DFT results

r²SCAN+rVV10//rev-vdW-DF2 gives H transfer from adsorbed CH3OH to adsorbed acac, giving Hacac* + CH3O*, on Rh(211) (Hacac: acetylacetone (enol), acac: acetylacetonate) (remark: not checked against measurements; the slab's lower magnetic state isn't used) a reaction energy (each species adsorbed separately) of -0.26 eV.
RPBE//r²SCAN+rVV10 predicts that the reaction O-AlEt2* + H → O-AlEt(CH2CH2)* + H2 (hydrogen abstraction by a radical; following O-H* + AlEt3 → O-AlEt2* + C2H6; the grafted Al is bonded to one O and one OH of the surface) on SiO2(101) (α-cristobalite, 4.9 single silanols/nm²) (simulation box cross-sectional area: 1.63 nm2) (remark: not checked against measurements) has a reaction energy (from the separated reactants to the separated products) of -0.38 eV, a reaction energy (from the separated reactants to the adsorbed products, before desorption) of -0.38 eV and a desorption energy of the gaseous product of 0.00 eV.
rev-vdW-DF2 gives the loss of one H atom from adsorbed CCHCHCHC(C)CHC to the Ru(10-11) surface, leaving CCHC(C)CHCCHC* and H* (remark: not checked against measurements) a reaction energy (each species adsorbed separately) of -0.43 eV.
optB88-vdW//rev-vdW-DF2 gives the carbon-depositing step CC(O)O* → CO2* + C* on the (321) face of molybdenum (remark: not checked against measurements) a reaction energy (each species adsorbed separately) of 0.05 eV.
rev-vdW-DF2 gives CH2NC* dissociation into CH2* and CN* on W(110) (remark: not checked against measurements) a reaction energy (each species adsorbed separately) of -1.42 eV.
r²SCAN+rVV10 gives the reaction [C2H5O]* + MoOCl4 → Cl* + [C2H5O]MoOCl3 at a full inhibitor layer of ethanol (bound by EtOH + OH* → C2H5O* + H2O; 5.4 per nm²), less one molecule per cell, on amorphous Al2O3 with 7.2 OH/nm² (1.11 nm² of surface per supercell) (remark: not checked against measurements; one patch of a glass that a learned potential made; the slab has a lower form) a reaction energy (from the separated reactants to the separated products) of 0.38 eV.
HSE06-D3(BJ)//r²SCAN+rVV10 predicts that the reaction SiH2Cl* → SiH2* + Cl* (decomposition of an adsorbed fragment; the group's Cl moves to a surface Ge atom that is three or more bonds from its site, and its Si atom bonds to a surface Ge atom that is two bonds from its site) at the two atoms of one dimer (Ge-SiH2Cl and Ge-Cl) on otherwise clean Si(001)-2×1, with its top layer of Ge (2.36 nm² cell) (remark: not checked against measurements) has a reaction energy (to the product, at the best site found) of -0.03 eV.
rev-vdW-DF2 gives the reaction cyclo[CH2CH2CH2CHCHCH]* → chd* + H* on Al-terminated Al3Ti(110) (chd: 1,3-cyclohexadiene) (remark: not checked against measurements) a reaction energy (each species adsorbed separately) of 0.66 eV.
RPBE//r²SCAN+rVV10 gives the reaction HfCpCl3 → Hf(C5H5)Cl2* + Cl* (HfCpCl3 = trichloro(cyclopentadienyl)hafnium) on bare C54-TiSi2(001) (1.57 nm² cell) (remark: not checked against measurements; other bonds change too; the slab has a lower form) a reaction energy (from the separated reactants to the adsorbed products) of -1.35 eV.
optB88-vdW//rev-vdW-DF2 gives the reaction (Cp)* → cyclo[CCHCHCHCH]* + H* on Si-terminated NbSi2(10-12) (remark: not checked against measurements; the surface itself rearranges) a reaction energy (each species adsorbed separately) of -0.46 eV.
r²SCAN+rVV10//rev-vdW-DF2 gives CH3C(CH2)(CH3)N(ads) → CH3C(CH2)CH3(ads) + N(ads) on Si-terminated Mo5Si3(110) (remark: not checked against measurements) a reaction energy (each species adsorbed separately) of -0.30 eV.
ωB97M-V//r²SCAN+rVV10 predicts that the reaction [C4H9S]* + Hf(NEtMe)4 → NEtMe* + [C4H9S]Hf(NEtMe)3 (Hf(NEtMe)4 = tetrakis(ethylmethylamido)hafnium) at a full inhibitor layer of butanethiol (bound by BuSH + OH* → C4H9S* + H2O; 3.3 per nm²), less one molecule per cell, on amorphous HfO2 with 6.7 OH/nm² (1.19 nm² of surface per supercell) (remark: not checked against measurements; one patch of a glass that a learned potential made) has a reaction energy (from the separated reactants to the adsorbed products) of 0.16 eV.